DFT results

1. 4H-SiC, interstitial carbon paired with antisite carbon on the silicon sublattice (Cᵢ–C_Si), 4H polytype, charge +1, spin 1/2, on the quasi-cubic site of Si, about Cs symmetry, nucleus: C with 3 C at 1.40 to 1.47 Å, part of the defect, 1.4 Å from the atom with the most spin: HSE06 isotropic ¹³C hyperfine coupling a -22.1 MHz, axial ¹³C hyperfine coupling b (A∥ = a + 2b) -1.43 MHz, net spin on the atom (in its Voronoi cell) -0.004 electrons, net s spin on the atom (in its PAW sphere) -0.003 electrons, net p spin on the atom (in its PAW sphere) -0.013 electrons
2. cubic diamond (C), substitutional beryllium (BeC), charge 0, spin 1, about Cs symmetry, nucleus: C with 3 C at 1.50 to 1.52 Å and 1 Be at 1.61 Å, 2.74 Å from the atom with the most spin: PBEsol on HSE06 geometries isotropic ¹³C hyperfine coupling a 3.93 MHz, axial ¹³C hyperfine coupling b (A∥ = a + 2b) 4.02 MHz, net spin on the atom (in its Voronoi cell) 0.070 electrons